HSE06 predicts that V_{Y}⁰ (site 4 of 4) in In3CoY8 [P63mc, #186] (24-atom cell) has a calculated gap between filled and empty levels of 0.000 eV.